First-principles data

[r²SCAN] AlCu4Zn4 (I4/mmm): 450 nm reflectance = 69 %, 550 nm reflectance = 69 %, 633 nm reflectance = 72 %, 650 nm reflectance = 72 %